{"formula": "Cs2RuAsH6", "sg": "P-3m1", "xc": "DFT-r2SCAN", "magnetization M [μ_B/atom]": 0.00}
{"formula": "orthorhombic LaMgSi", "sg": "Pnma", "xc": "DFT-r2SCAN", "volume [Å^3/atom]": 24.4}
{"formula": "rhombohedral AgAuGa2O4", "sg": "R3m", "xc": "DFT-r2SCAN", "theoretical Eg [eV]": 0.08}
{"formula": "NaCrGe2O6", "sg": "C2/c", "xc": "r²SCAN+U", "ρ [g/cm³]": 4.59, "energy above the lowest-energy combination of other phases [meV/atom]": -18}
{"formula": "Tl2SnAs2O6", "sg": "P-3m1", "xc": "r²SCAN+rVV10", "magnetization M [μ_B/atom]": 0.00}
{"formula": "orthorhombic EuGeLi2", "sg": "Pmmn", "xc": "DFT-r2SCAN", "ρ [g/cm³]": 4.49, "energy above the lowest-energy combination of other phases [meV/atom]": -19, "energy of cohesion [eV/atom]": 2.79, "D(EF) [per eV per atom]": 0.39}
{"formula": "triclinic Ag2C12Se3Sr2", "sg": "P1", "xc": "r²SCAN+rVV10", "magnetization M [μ_B/atom]": 0.00}
{"formula": "tetragonal Fe2IrNi", "sg": "P4/mmm", "xc": "r²SCAN with spin-orbit coupling, self-consistent", "self-consistent r2SCAN magnetocrystalline anisotropy constant K [MJ/m³]": 6.70, "magnetocrystalline anisotropy energy per magnetic site in r2SCAN with self-consistent spin-orbit coupling [meV]": 0.526}
{"formula": "tetragonal GeTiZr", "sg": "P4/nmm", "xc": "DFT-r2SCAN", "bulk elastic modulus [GPa]": 131}
{"formula": "Hf2ON2", "sg": "P-3m1", "xc": "DFT-r2SCAN", "volume [Å^3/atom]": 11.8}
{"formula": "O1-CoO2", "sg": "P-3m1", "xc": "DFT-r2SCAN", "largest local moment [μ_B]": 0.87, "magnetisation μ0M [T]": 0.00, "E(lowest non-FM order) − E(FM) [meV per magnetic atom]": -31}
{"formula": "cubic CaSnSr", "sg": "F-43m", "case": "temperature: 300, doping: 20", "xc": "scattering in proportion to the density of states in r²SCAN with spin-orbit coupling", "thermoelectric power for 10²⁰ electrons/cm³ at 300 K assuming a relaxation time inversely proportional to the density of states [μV/K]": -87, "thermopower at p = 10²⁰ cm⁻³ and T = 300 K with a scattering rate proportional to the density of states [μV/K]": 174}
{"formula": "orthorhombic LaNi2Zn", "sg": "Pnma", "xc": "DFT-PBE", "theoretical Eg [eV]": 0.00}
{"formula": "Gd5Pd2Bi", "sg": "I4/mcm", "xc": "DFT-r2SCAN", "volume [Å^3/atom]": 27.1}
{"formula": "monoclinic F3LiOTi", "sg": "P2_1", "xc": "DFT-r2SCAN", "volume [Å^3/atom]": 10.7}
{"formula": "orthorhombic HgSbTe3Tl", "sg": "Cmcm", "xc": "r²SCAN+rVV10", "ρ [g/cm³]": 7.90, "energy above the lowest-energy combination of other phases [meV/atom]": 20, "energy of cohesion [eV/atom]": 2.43}